DFT results

[LAK on r²SCAN geometries] InGaZnO4 quenched into the amorphous state at 270 K ps⁻¹, O atom (bonded to 1 In, 2 Ga and 1 Zn; 2.51 Å from the defect) at an O vacancy holding two H (charge 0; as two H on metals; the missing O was bonded to 2 In and 2 Zn; nearest metals Zn at 1.8 Å, Zn at 2.0 Å, In at 2.2 Å, Ga at 3.4 Å and Ga at 3.5 Å) (remark: such values missed their lab check; a learned potential made the glass; includes a lasting rearrangement of the glass): nuclear quadrupole coupling constant C_Q of ¹⁷O = 2.28 MHz